DFT (PBEsol) run on CoInAgCu2 (Cmcm) finished: density = 9.568 g/cm³, mean distance to the nearest neighbour = 2.544 Å, lattice constant a = 4.100 Å, lattice constant b = 16.82 Å, lattice constant c = 4.114 Å, mean distance from Ag to its 12 nearest neighbours = 2.880 Å
r2SCAN meta-GGA run on Hg3CdSeSTe2 (Pm) finished: density = 7.127 g/cm³, mean distance to the nearest neighbour = 2.666 Å, lattice constant a = 7.732 Å, lattice constant b = 4.465 Å, lattice constant c = 14.81 Å, β of the conventional cell = 100.1 °
r2SCAN meta-GGA run on AlIn3Ga2Te6 (Cm, #8) finished: density = 6.314 g/cm³, mean distance to the nearest neighbour = 2.949 Å, lattice constant a = 14.29 Å, lattice constant b = 4.292 Å, lattice constant c = 12.09 Å, β of the conventional cell = 115.1 °
r2SCAN meta-GGA run on In3GaSb4 (Pm-3m) finished: density = 6.878 g/cm³, mean distance to the nearest neighbour = 3.007 Å, lattice constant a = 6.015 Å, mean distance from In to its 6 nearest neighbours = 3.007 Å, mean distance from Ga to its 6 nearest neighbours = 3.007 Å
r2SCAN meta-GGA run on Au4Ag2Li2Cd (C2/m) finished: density = 12.30 g/cm³, mean distance to the nearest neighbour = 2.804 Å, lattice constant a = 12.34 Å, lattice constant b = 4.064 Å, lattice constant c = 6.440 Å, β of the conventional cell = 109.2 °
HSE06 hybrid DFT run on ScGa3Al2P6 (C222, #21) finished: density = 3.198 g/cm³, mean distance to the nearest neighbour = 2.389 Å, lattice constant a = 5.537 Å, lattice constant b = 16.70 Å, lattice constant c = 5.549 Å, mean distance from Ga to its 4 nearest neighbours = 2.378 Å
HSE06 hybrid DFT run on BaPbZr2O6 (Imm2, #44) finished: density = 7.046 g/cm³, mean distance to the nearest neighbour = 2.160 Å, lattice constant a = 5.905 Å, lattice constant b = 8.322 Å, lattice constant c = 5.975 Å, mean distance from Zr to its 6 nearest neighbours = 2.103 Å
r2SCAN+rVV10 run on ordered PbSn3Se2.5S1.5 (Cm, #8) finished: density = 6.353 g/cm³, mean distance to the nearest neighbour = 2.695 Å, lattice constant a = 12.65 Å, lattice constant b = 8.347 Å, lattice constant c = 8.633 Å, β of the conventional cell = 112.0 °
r2SCAN meta-GGA run on Ca3Mg2AgTl6Al3 (F222, #22) finished: density = 6.952 g/cm³, mean distance to the nearest neighbour = 2.937 Å, lattice constant a = 6.329 Å, lattice constant b = 12.64 Å, lattice constant c = 18.91 Å, mean distance from Mg to its 8 nearest neighbours = 2.993 Å
r2SCAN meta-GGA run on ordered In0.5Ga1.5Al2NP3 (Cm, #8) finished: density = 3.573 g/cm³, mean distance to the nearest neighbour = 2.240 Å, lattice constant a = 25.50 Å, lattice constant b = 3.735 Å, lattice constant c = 6.516 Å, β of the conventional cell = 104.7 °
r2SCAN meta-GGA run on Ru2PdNiSiGe3 (Cm, #8) finished: density = 8.813 g/cm³, mean distance to the nearest neighbour = 2.425 Å, lattice constant a = 11.26 Å, lattice constant b = 6.361 Å, lattice constant c = 8.547 Å, β of the conventional cell = 130.9 °
r2SCAN meta-GGA run on ordered Pt3Al0.25Ga0.75 (P-42m, #111) finished: density = 17.90 g/cm³, mean distance to the nearest neighbour = 2.599 Å, lattice constant a = 5.500 Å, lattice constant c = 7.903 Å, mean distance from Al to its 12 nearest neighbours = 2.764 Å, mean distance from Ga to its 12 nearest neighbours = 2.774 Å
r2SCAN meta-GGA run on ordered Mg0.25Zn0.75LaSn (C2/m, #12) finished: density = 6.393 g/cm³, mean distance to the nearest neighbour = 3.086 Å, lattice constant a = 6.389 Å, lattice constant b = 15.92 Å, lattice constant c = 6.388 Å, β of the conventional cell = 90.47 °
HSE06 hybrid DFT run on Cs3PSeS2 (Cm) finished: density = 3.650 g/cm³, mean distance to the nearest neighbour = 2.732 Å, mean distance from S to its nearest neighbour = 2.093 Å, mean distance from Se to its nearest neighbour = 2.297 Å
r2SCAN meta-GGA run on BaSrSnBiO6 (F-43m, #216) finished: density = 7.097 g/cm³, mean distance to the nearest neighbour = 2.254 Å, lattice constant a = 8.467 Å, mean distance from Ba to its 12 nearest neighbours = 2.994 Å, mean distance from Sr to its 12 nearest neighbours = 2.994 Å
r2SCAN meta-GGA run on Ti3Cr3Si2 (R32) finished: density = 5.593 g/cm³, mean distance to the nearest neighbour = 2.424 Å, lattice constant a = 6.706 Å, lattice constant c = 8.136 Å, mean distance from Ti to its 14 nearest neighbours = 2.754 Å, mean distance from Cr to its 14 nearest neighbours = 2.741 Å
DFT (PBEsol) run on MnAl2Ga (P42/mnm) finished: density = 4.675 g/cm³, mean distance to the nearest neighbour = 2.396 Å, lattice constant a = 6.130 Å, lattice constant c = 6.753 Å, mean distance from Ga to its 2 nearest neighbours = 2.370 Å, mean distance from Al to its 2 nearest neighbours = 2.458 Å
HSE06 hybrid DFT run on ordered Ta1.5Nb0.5SnO6 (P1, #1) finished: density = 7.564 g/cm³, mean distance to the nearest neighbour = 1.923 Å, lattice constant a = 4.868 Å, lattice constant b = 5.571 Å, lattice constant c = 8.960 Å, mean distance from Ta to its 6 nearest neighbours = 2.000 Å
r2SCAN meta-GGA run on AgInTeSe (P21, #4) finished: density = 5.725 g/cm³, mean distance to the nearest neighbour = 2.654 Å, lattice constant a = 7.634 Å, lattice constant b = 7.300 Å, lattice constant c = 8.936 Å, β of the conventional cell = 90.01 °
DFT (PBEsol) run on K2LiBP2 (C2/m) finished: density = 1.834 g/cm³, mean distance to the nearest neighbour = 2.346 Å, lattice constant a = 11.78 Å, lattice constant b = 4.792 Å, lattice constant c = 11.63 Å, β of the conventional cell = 119.4 °
r2SCAN meta-GGA run on Zr8Cu2GaPd (P422) finished: density = 7.272 g/cm³, mean distance to the nearest neighbour = 2.757 Å, lattice constant a = 6.779 Å, lattice constant c = 5.133 Å, mean distance from Ga to its 2 nearest neighbours = 2.566 Å, mean distance from Pd to its 2 nearest neighbours = 2.566 Å
r2SCAN meta-GGA run on CaAgCu3Ni (Cm, #8) finished: density = 7.537 g/cm³, mean distance to the nearest neighbour = 2.620 Å, mean distance from Cu to its 6 nearest neighbours = 2.490 Å, mean distance from Ni to its 6 nearest neighbours = 2.497 Å
r2SCAN meta-GGA run on Ti2Cr2CuTe8 (Imm2) finished: density = 6.125 g/cm³, mean distance to the nearest neighbour = 2.645 Å, lattice constant a = 7.800 Å, lattice constant b = 8.032 Å, lattice constant c = 11.11 Å, mean distance from Ti to its 6 nearest neighbours = 2.782 Å
DFT (PBEsol) run on Ba4Sr2N3H3 (C2/m, #12) finished: density = 5.112 g/cm³, mean distance to the nearest neighbour = 2.648 Å, lattice constant a = 6.563 Å, lattice constant b = 11.47 Å, lattice constant c = 6.643 Å, β of the conventional cell = 90.71 °